Calculated properties

Q: What does TM give for O substituting for N (site 1 of 2) in Al5N4As in Cm (1 in 12)?
A: The near-Fermi-level density of states (DOS, window half-width ≈ 0.4 eV) is 0.065 states/eV per atom.

Task: estimate the HSE result for a (100) slab of SmAu2Si2 in I4/mmm (4.3 Å film).
Answer: E_vac − EF 4.11 eV

Task: estimate the HSE result for a (001) slab of RbInPo in Cmcm (11.0 Å film) (remark: doubtful: it includes the strain energy of another functional's geometry).
Answer: specific surface energy 0.27 J/m²

Task: estimate the LDA result for MgSnAt4 in C2/m.
Answer: calculated direct gap Eg,dir 1.575 eV

Q: What does GGA-PBEsol give for Ta substituting for V in YV4Fe8 in I4/mmm (1 in 8) (remark: doubtful)?
A: The a is 8.344 Å, the c-axis length is 4.657 Å, the average bond length at the dopant site (14 nearest neighbors) is 2.711 Å and the change in average atomic volume is 1.421 %.

Q: What does GGA-PBEsol give for Be substituting for Al (next to 4 As) in InAl3As3Sb in Pm (1 in 12)?
A: The substitutional energy is 1.01 eV.

Q: What does MACE-MPA-0 (machine-learned potential) give for HfV2Ag2 in Cmcm?
A: The Debye temperature ΘD from the average sound velocity is 216.9 K.

Task: estimate the r²SCAN result for CdHg5Se6 in P31m.
Answer: Voigt–Reuss–Hill shear modulus 13.38 GPa, polycrystalline Young's modulus (Hill) 36.84 GPa, alloy formation enthalpy from the P63mc parent compounds CdSe and HgSe 2.669 meV per atom, Poisson's ratio (Voigt–Reuss–Hill average) 0.377, longitudinal sound velocity vl (polycrystalline) 3.021 km/s and transverse acoustic velocity vT in polycrystalline form 1.342 km/s

Task: estimate the HISS result for a (100) slab of YHf2Zr3N6 in C2/m (20.6 Å film).
Answer: near-Fermi-level density of states (DOS, window half-width ≈ 0.2 eV) 0.248 states/eV per atom

Task: estimate the GGA-PBEsol result for a (11-20) slab of CuCrS2 in R3m (6.9 Å film).
Answer: E_vac − EF 4.86 eV

Q: What does HSE give for a neutral Ga-on-As antisite (site 4 of 4) in ordered Ga0.75Al0.25As in P21 (64-atom cell, from the pure elements) (remark: doubtful: it includes the strain energy of another functional's geometry)?
A: The ΔEf is 1.61 eV.

Task: estimate the PET-OMat-S (machine-learned potential) result for Ti2Pt2Co3Cu in Pm.
Answer: Voigt–Reuss–Hill shear modulus 77.29 GPa, polycrystalline Young's modulus (Hill) 202.3 GPa, maximum phonon frequency at Γ (simulation cell) 259.2 cm^-1, alloy formation enthalpy from the P21/m parent compounds TiPtCu2 and TiPtCo2 18.74 meV per atom, Poisson's ratio (Voigt–Reuss–Hill average) 0.309 and longitudinal sound velocity vl (polycrystalline) 4.945 km/s

Q: What does GGA-PBEsol give for a (11-20)-oriented slab of Hf2ZnN (about 10 Å thick (on the ordered crystal's own axes), with Mn for the outermost Zn)?
A: The nearest-neighbor distance averaged over all atoms is 2.281 Å, the vertical distance between the top and bottom atoms is 7.935 Å and the shortest interatomic distance between a substituted site and the remainder of the film is 2.586 Å.

Q: What does GGA-PBEsol give for Nb4W3C3N4 in P3m1?
A: The bulk modulus B is 356 GPa.

Q: What does DD-r²SCANH give for a neutral Ti-on-Zr antisite (site 1 of 2) in MgZrTiO5 in Cm (48-atom cell)?
A: The calculated width of the largest electronic gap close to EF is 5.546 eV and the calculated HOMO-LUMO energy gap ΔEHL is 5.546 eV.

Q: What does LDA give for a (10-11) slab of CoPd in R-3m (9.1 Å film)?
A: The net spin moment is 1.04 μB/atom.

Task: estimate the r²SCAN result for Pd3PtSi4 in Pm.
Answer: ΔEf -0.56 eV atom⁻¹

Task: estimate the r²SCAN result for the neutral Te vacancy (site 3 of 4) in Cd5ZnS2Te4 in P3m1 (48-atom cell).
Answer: mean radial displacement of the defect's first coordination shell (positive outward) -0.378 Å and maximum host-atom displacement 0.649 Å

Task: estimate the GGA-PBEsol result for P substituting for N in Sr2TaNO3 in Cmcm (16.7% P).
Answer: calculated width of the largest electronic gap close to EF 0.560 eV and calculated HOMO-LUMO energy gap ΔEHL 0.560 eV

Task: estimate the HISS+SOC result for a (010) slab of Mg2TaN3 in C2/m (4.6 Å film).
Answer: ionization potential (IP) 4.99 eV

Task: estimate the r²SCAN result for ordered In0.5Al0.5Sb in R3m.
Answer: a 4.500 Å and c-axis length 44.13 Å

Task: estimate the r²SCAN+rVV10 result for a (11-20) slab of LiRaFeF6 in P312 (5.3 Å film).
Answer: maximum atom-resolved spin moment 4.089 μB

Q: What does EAM (force field) give for Cu11Al in P-62m?
A: The elastic stiffness c44 is 41.21 GPa, the Poisson's ratio (Voigt–Reuss–Hill average) is 0.352, the longitudinal sound velocity vl (polycrystalline) is 4.807 km/s, the transverse acoustic velocity vT in polycrystalline form is 2.297 km/s and the Debye temperature ΘD from the average sound velocity is 338.3 K.

Q: What does TASK give for Cs3SbTe3 in R3m?
A: The hole effective mass mh* harmonically averaged over directions is 2.578 m_e.